Relaxed structures from a DFT study of Cl on O's site next to Mg on Zr's site in ZrO2 (P21/c); on the O site with 3 Zr at a mean 2.09 Å

They can include metastable forms, forms that only their symmetry keeps from distorting, and reference structures, such as a clean host or a free molecule. Many lattices were held, and may come from another functional. Learned potentials proposed many of the starting structures, and made any amorphous part.

A supercell with the defect (1 Cl, 1 Mg, 95 O and 47 Zr atoms, charge -2, net moment 1 μB), relaxed in HSE06:
144
Lattice="-4.2917 -10.4497 -5.2508 4.2917 -10.4497 5.2508 -11.1685 5.2249 5.2802" pbc="T T T"
Zr -3.454 -10.313 -3.719
O -4.969 -9.075 -2.708
O -4.495 -6.56 -2.498
O -4.389 -11.639 -2.286
O -7.81 -9.543 -1.85
O -2.635 -4.412 -1.858
O -2.584 -14.768 -1.828
O -2.593 -9.521 -1.841
Zr -6.065 -5.438 -1.518
Zr -6.001 -10.621 -1.4
Zr -3.822 -13.268 -1.134
Zr -8.977 -8.051 -1.08
Zr -3.792 -8.046 -1.109
O -2.082 -17.406 -0.829
O -2.076 -12.172 -0.785
O -7.253 -12.124 -0.8
O -12.38 -6.969 -0.784
O -2.086 -6.955 -0.791
O -7.256 -6.935 -0.778
O -0.253 -19.668 -0.105
O -5.391 -14.367 -0.125
O -0.223 -14.416 -0.117
O -10.524 -9.189 -0.056
O -5.371 -9.154 -0.082
O -0.224 -9.208 -0.118
O -10.541 -3.965 -0.107
O -5.445 -3.949 -0.124
O -10.07 -6.494 0.15
O -4.922 -6.49 0.13
O -4.952 -11.695 0.211
O -3.081 -3.6 0.703
O -3.056 -13.939 0.792
O -8.186 -8.736 0.812
O -3.044 -8.739 0.799
O -13.378 -3.545 0.816
O -8.222 -3.498 0.822
Mg -1.256 -2.808 0.795
Zr -1.364 -18.077 1.101
Zr -6.498 -12.838 1.126
Zr -1.336 -12.843 1.099
Zr -11.646 -7.621 1.128
Zr -6.489 -7.597 1.126
Zr -1.326 -7.623 1.116
Zr -11.67 -2.426 1.112
Zr -6.489 -2.384 1.101
Zr 0.904 -15.471 1.519
Zr -4.242 -15.436 1.523
Zr 0.921 -10.246 1.531
Zr -9.402 -5.003 1.549
Zr -4.234 -4.978 1.511
Zr 0.92 -5.005 1.526
Cl -2.369 -0.87 1.506
Zr -9.401 -10.23 1.554
Zr -4.237 -10.213 1.573
Zr -4.492 0.41 1.554
O -2.519 -16.533 1.824
O -2.542 -11.353 1.849
O -7.686 -6.108 1.844
O -2.526 -6.132 1.841
O -7.688 -0.892 1.845
O -7.683 -11.336 1.851
O -12.846 -6.128 1.857
O -5.814 -14.316 2.511
O -0.655 -14.331 2.502
O -10.956 -9.104 2.544
O -5.814 -9.101 2.526
O -0.651 -9.11 2.506
O -10.965 -3.896 2.524
O -5.814 -3.872 2.515
O -0.597 -3.881 2.49
O -6.04 1.375 2.628
O -0.205 -11.794 2.73
O -0.188 -6.571 2.744
O -5.335 -16.978 2.766
O -10.496 -11.798 2.776
O -5.368 -11.786 2.795
O -10.509 -6.571 2.772
O -5.371 -6.572 2.768
O -10.519 -1.373 2.768
O -5.373 -1.331 2.76
O -8.632 -14.782 3.437
O -3.489 -14.77 3.428
O -3.479 -9.545 3.439
O -3.472 -4.298 3.407
O -8.641 -9.565 3.453
O 1.654 -9.611 3.456
O -8.642 -4.349 3.456
O -8.685 0.841 3.461
Zr -6.923 -15.907 3.739
Zr -1.76 -10.686 3.731
Zr -12.089 -5.446 3.745
Zr -6.916 -5.443 3.747
Zr -1.749 -5.41 3.705
Zr -12.06 -0.256 3.727
Zr -12.064 -10.673 3.751
Zr -6.929 -10.676 3.761
Zr -6.945 -0.226 3.766
Zr 0.509 -13.31 4.136
Zr 0.494 -8.057 4.148
Zr -9.85 -13.315 4.194
Zr -4.686 -13.281 4.172
O 2.266 -12.339 4.211
Zr -9.831 -8.054 4.182
Zr -4.665 -8.043 4.178
Zr -9.837 -2.843 4.191
Zr -4.672 -2.816 4.15
Zr -9.834 2.397 4.179
O -8.126 -12.192 4.467
O -3 -12.157 4.469
O -8.101 -6.965 4.454
O -2.975 -6.897 4.466
O -8.127 -1.75 4.489
O -6.245 -9.178 5.14
O -1.177 -9.132 5.097
O -6.24 -3.952 5.142
O -11.301 1.138 5.092
O -10.944 -11.738 5.401
O -5.81 -11.722 5.403
O -0.682 -11.678 5.358
O -10.922 -6.509 5.402
O -5.785 -6.486 5.389
O -0.618 -6.45 5.354
O -10.929 -1.329 5.413
O -5.789 -1.273 5.401
O -10.882 3.897 5.38
O 1.197 -8.638 6.038
O -3.916 -3.491 6.045
O -9.071 -8.723 6.078
O -3.926 -8.722 6.064
O -9.076 -3.496 6.099
O -9.04 1.712 6.075
Zr -7.351 -7.616 6.372
Zr -2.176 -7.589 6.355
Zr -7.35 -2.402 6.386
Zr -5.103 -10.222 6.796
Zr -5.107 -4.999 6.797
O -8.497 -6.064 7.04
O -8.55 -11.369 7.074
O -3.385 -6.083 7.099
O -8.522 -0.89 7.105
O -6.686 -9.111 7.749
O -6.668 -3.885 7.787
O -6.195 -6.576 8.001
Zr -7.789 -5.525 9.033
